Calculated properties

Calculations on the reaction Ti(N(CH3)2)2Cl* → Ti(N(CH3)2)Cl* + N(CH3)2* on Si-terminated C49-TiSi2(021) (axes a < c < b) with RPBE//rev-vdW-DF2 (remark: this method puts whole depositions too far uphill) yield a reaction energy with each species adsorbed separately of -0.43 eV.

With rev-vdW-DF2, we obtain for the surface reaction SiCl(CH₃)₂_ads → Si(CH₃)₂_ads + Cl_ads on single-crystal Ru(0001) (remark: not checked against measurements) a reaction energy with each species adsorbed separately of -0.70 eV.

Calculations on the reaction O-H* + O-BCl2* → (O)2BCl* + HCl (later ligand exchange; following O-H* + BCl3 → O-BCl2* + HCl; the grafted B is bonded to one O and one OH of the surface) on amorphous SiO₂ with 4.1×10¹⁴ OH/cm² (surface cell area 1.45 nm²) with HSE06-D3(BJ)//r2SCAN+rVV10 (remark: not checked against measurements; one patch of a glass that a learned potential made) yield an overall reaction energy, products separated of -0.03 eV, an energy of reaction to the adsorbed products (desorption not included) of -0.29 eV and a desorption energy of the volatile product of 0.26 eV.

Calculations on the surface reaction CHCCHCHCC_ads → CCCHCHCC_ads + H_ads on single-crystal Mo(110) with r2SCAN+rVV10//rev-vdW-DF2 (remark: not checked against measurements) yield a reaction energy with each species adsorbed separately of 0.00 eV.